According to TASK, the oxygen vacancy with 2 adjacent Hf replaced by 2 La near the interface between amorphous HfO2 and amorphous In2O3 (at a depth of 1.0 Å in amorphous HfO2 from interface 1) (remark: one site in one model; the same calculation in HSE06 missed its lab check) has a (+2/0) charge transition level above the VBM of amorphous In2O3 of 0.60 eV.